Computed values

- WMoS2Te2 in Pm, Sb substituting for S (site 4 of 4), 25% Sb: PBE+D3(BJ) density of states within about 0.4 eV of the Fermi level 0.370 states/eV per atom
- Al2InGaO6 in P-3m1: DFT-LDA volume 10.0 Å³ per atom
- Mg3Pr in Fm-3m: SCAN (remark: not the ground state; doubtful) density of states within about 0.4 eV of the Fermi level 1.443 states/eV per atom, spin polarisation near the Fermi level 69.84 %
- CHfNNb in P3m1, trigonal: revTPSS density of states within about 0.4 eV of the Fermi level 0.199 states/eV per atom
- In2GaAs3 in P3m1, neutral Ga vacancy, 24-atom cell: DFT (PBEsol) mean outward shift of the defect site's first shell of neighbours -0.252 Å, largest shift of a host atom 0.619 Å
- (001)-oriented AuCuSn2 surface in Pnnm, orthorhombic, 4.4 Å film: optB88-vdW (remark: doubtful: it includes the strain energy of another functional's geometry) surface energy 0.79 J/m²
- InGaSe2 in P63mc, sheet, 1 layer: PET-OMat-S+D3(BJ) (machine-learned potential) energy of formation -0.44 eV per atom
- Li2Si in R-3m: MS2 density of states within about 0.4 eV of the Fermi level 0.190 states/eV per atom
- (110)-oriented LiPtSc2 surface in Fm-3m, cubic, 4.7 Å film: MACE-MPA-0 (machine-learned potential) surface energy 0.98 J/m²
- Mg2O3Zn in P-3m1, trigonal: HSE06@PBE calculated band gap 4.97 eV
- Cu2InGaSe4 in I-4, Pb substituting for Cu (site 1 of 2), 1 in 8: PET-OMAD-S (machine-learned potential) substitution energy 1.05 eV
- (100)-oriented Au5Pt surface in C2/m, monoclinic, 7.1 Å film: DFT (PBE) density of states within about 0.2 eV of the Fermi level 0.443 states/eV per atom